| compound | space group | theory | remark | mixing enthalpy with respect to P-1 TlHSe and P-1 TlHTe [meV atom⁻¹] |
|---|---|---|---|---|
| Tl4H4Te3Se | P1 | HSE06+D3 | doubtful: the cell and its end members may not have kept one structure | 3.748 |